Crystal & Symmetry & Functional & Remark & top zone-centre optical mode [1/cm] \\
\hline
AlB2-type TiB2 & P6/mmm & PET-OMAD-S (machine-learned potential) & without LO-TO splitting & 886 \\